monoclinic LaY3Hf2Ta2N10 (Pm) by TASK => calculated min. direct gap minus E_g (TASK mGGA) 0.22 eV
cubic SrLaAlSiO6 (F-43m) by TASK => calculated min. direct gap minus E_g (TASK mGGA) 0.07 eV
LaAcCoAlO6 (F-43m) by TASK => calculated min. direct gap minus E_g (TASK mGGA) 0.00 eV
NaBaScMoO6 (F-43m) by TASK => calculated min. direct gap minus E_g (TASK mGGA) 0.03 eV
chalcopyrite ZnGeP2 (I-42d) by TASK => calculated min. direct gap minus E_g (TASK mGGA) 0.34 eV
monoclinic Be2Ga2Al4O11 (C2/c) by TASK => calculated min. direct gap minus E_g (TASK mGGA) 0.00 eV
SrNd2Ga2O7 (P42/mnm) by TASK (remark: 4f levels left out) => calculated min. direct gap minus E_g (TASK mGGA) 0.00 eV
monoclinic ordered BeGe0.4Si0.6N2 (P2_1) by TASK => calculated min. direct gap minus E_g (TASK mGGA) 0.00 eV